DFT results

CaZnGe2N4 (#82) / PBEsol / elastic modulus C33: 125.3 GPa / elastic modulus C44: 102.0 GPa / ω_max(Γ) of the simulation cell: 752.0 cm⁻¹ / Hill-averaged Poisson ratio: 0.324 / longitudinal wave speed cL in a polycrystal: 6.414 km s⁻¹ / transverse acoustic velocity vT in polycrystalline form: 3.275 km s⁻¹
Sc2Co3Ga (#194) / PBEsol / bulk modulus K: 157 GPa
AuAgIn(110) (#107), d_slab = 15.2 Å / PBEsol / specific surface energy: 0.6 J/m²
MgYPt4Al2, (11-20) film, about 9 Å thick (on the ordered crystal's own axes) / HSE06 / work function: 4.4 eV